DFT results

*Co(CH2CHCH2)(CO)3 + *O → *Co(CH2CHCH)(CO)3 + *OH on Co(0001) by harmonic transition-state theory on RPBE//rev-vdW-DF2 → common logarithm of the rate constant of the forward reaction in s⁻¹ per site, at 200 °C and unit coverages 2.5, common logarithm of the rate constant of the forward reaction in s⁻¹ per site, at 300 °C and unit coverages 4.4, common logarithm of the rate constant of the forward reaction in s⁻¹ per site, at 400 °C and unit coverages 5.7, log10 of the reverse rate constant in s⁻¹ at 300 °C, per site at unit coverages 3.9
B2* dissociation into 2 B* on the Si-terminated IrSi(011) surface (lattice parameters b < a < c) by harmonic transition-state theory on RPBE//rev-vdW-DF2 → log10 of the forward rate coefficient in s⁻¹ at 200 °C -1.7, log10 of the forward rate coefficient in s⁻¹ at 300 °C 0.9, log10 of the forward rate coefficient in s⁻¹ at 400 °C 2.7, log10 of the reverse rate constant in s⁻¹ at 300 °C, per site at unit coverages 7.9
the reaction cyclo[C(CCH3)CCHCHCH]* → cyclo[C(CCH2)CCHCHCH]* + H* on Ni/Si-terminated NiSi(111) by harmonic transition-state theory on r2SCAN+rVV10//rev-vdW-DF2 (remark: the same calculation in rev-vdW-DF2 missed its lab check on barriers) → log10 of the forward rate coefficient in s⁻¹ at 200 °C 3.8, log10 of the forward rate coefficient in s⁻¹ at 300 °C 5.2, log10 of the forward rate coefficient in s⁻¹ at 400 °C 6.2, log10 of the reverse rate constant in s⁻¹ at 300 °C, per site at unit coverages 1.6
reaction Co(Me-amd)2* + H* → Co(Me-amd)* + HMe-amd* on Al/Co-terminated CoAl(110), HMe-amd: N,N'-dimethylacetamidine, Me-amd: N,N'-dimethylacetamidinate by harmonic transition-state theory on RPBE//rev-vdW-DF2 (remark: the saddle has no imaginary mode on a rigid slab; the program warned about an electronic state; the saddle is only one stage's, and another may be higher; DFT didn't follow the whole path) → common logarithm of the rate constant of the forward reaction in s⁻¹ per site, at 200 °C and unit coverages -5.5, common logarithm of the rate constant of the forward reaction in s⁻¹ per site, at 300 °C and unit coverages -2.3, common logarithm of the rate constant of the forward reaction in s⁻¹ per site, at 400 °C and unit coverages -0.2, log10 of the reverse rate constant in s⁻¹ at 300 °C, per site at unit coverages 0.4
elementary step COOH* + * → CO2* + H* on Al3Ti(110) with Al termination by harmonic transition-state theory on rev-vdW-DF2 (remark: this method missed its lab check on barriers; further bonds break past the saddle) → log10 of the forward rate coefficient in s⁻¹ at 200 °C 8.4, log10 of the forward rate coefficient in s⁻¹ at 300 °C 9.1, log10 of the forward rate coefficient in s⁻¹ at 400 °C 9.7, log10 of the reverse rate constant in s⁻¹ at 300 °C, per site at unit coverages 4.6
reaction Ir(C2H4)2(acac)* → Ir(CH3C(O)CC(CH3)O)(C2H4)2* + H* on Ir(111), acac: acetylacetonate by harmonic transition-state theory on r2SCAN+rVV10//rev-vdW-DF2 (remark: the same calculation in rev-vdW-DF2 missed its lab check on barriers; it probably has a faster way to split) → log10 of the forward rate coefficient in s⁻¹ at 200 °C 8.8, log10 of the forward rate coefficient in s⁻¹ at 300 °C 9.7, log10 of the forward rate coefficient in s⁻¹ at 400 °C 10.4, log10 of the reverse rate constant in s⁻¹ at 300 °C, per site at unit coverages 3.5, reactive sticking coefficient at 300 °C (log10) 0.0
NH3* + F* -> NH2* + HF* step on the Si-terminated CoSi2(111) slab by harmonic transition-state theory on optB88-vdW//rev-vdW-DF2 (remark: the same calculation in rev-vdW-DF2 missed its lab check on barriers; a lower minimum lies just before the saddle) → common logarithm of the rate constant of the forward reaction in s⁻¹ per site, at 200 °C and unit coverages 0.4, common logarithm of the rate constant of the forward reaction in s⁻¹ per site, at 300 °C and unit coverages 2.5, common logarithm of the rate constant of the forward reaction in s⁻¹ per site, at 400 °C and unit coverages 4.1
the reaction Al(CH3)2* + RuF5* → Al(CH3)2F* + RuF4* on Ru(0001) by harmonic transition-state theory on RPBE//rev-vdW-DF2 (remark: only an estimate, as no saddle converged; a reactant or product has no intact minimum) → common logarithm of the rate constant of the forward reaction in s⁻¹ per site, at 200 °C and unit coverages 12.9, common logarithm of the rate constant of the forward reaction in s⁻¹ per site, at 300 °C and unit coverages 12.8, common logarithm of the rate constant of the forward reaction in s⁻¹ per site, at 400 °C and unit coverages 12.6
the reaction RuCl(CO)* → Ru(CO)* + Cl* on Ru/Si-terminated CsCl-type RuSi(110) by harmonic transition-state theory on rev-vdW-DF2 (remark: this method missed its lab check on barriers) → log10 of the forward rate coefficient in s⁻¹ at 200 °C 3.3, log10 of the forward rate coefficient in s⁻¹ at 300 °C 5.0, log10 of the forward rate coefficient in s⁻¹ at 400 °C 6.2, log10 of the reverse rate constant in s⁻¹ at 300 °C, per site at unit coverages 11.6
TaNI_ad → TaI_ad + N_ad on TaN(10-11) (ε phase, N termination) by harmonic transition-state theory on RPBE//rev-vdW-DF2 (remark: the saddle has no imaginary mode on a rigid slab) → log10 of the forward rate coefficient in s⁻¹ at 200 °C -3.3, log10 of the forward rate coefficient in s⁻¹ at 300 °C -0.4, log10 of the forward rate coefficient in s⁻¹ at 400 °C 1.6, log10 of the reverse rate constant in s⁻¹ at 300 °C, per site at unit coverages 6.7
formation of Rh(acac)* and acac* from Rh(acac)2* on Rh(211), acac: acetylacetonate by harmonic transition-state theory on optB88-vdW//rev-vdW-DF2 (remark: the same calculation in rev-vdW-DF2 missed its lab check on barriers) → log10 of the forward rate coefficient in s⁻¹ at 200 °C 9.5, log10 of the forward rate coefficient in s⁻¹ at 300 °C 10.1, log10 of the forward rate coefficient in s⁻¹ at 400 °C 10.6, log10 of the reverse rate constant in s⁻¹ at 300 °C, per site at unit coverages 7.1
reaction Mo(PhEt)* → Mo* + PhEt* on Mo(110) precovered with 8.0 O per nm², 1.12 nm² cell, PhEt: ethylbenzene by harmonic transition-state theory on RPBE//rev-vdW-DF2 (remark: only an estimate, as no saddle converged) → log10 of the forward rate coefficient in s⁻¹ at 200 °C -2.1, log10 of the forward rate coefficient in s⁻¹ at 300 °C 0.7, log10 of the forward rate coefficient in s⁻¹ at 400 °C 2.7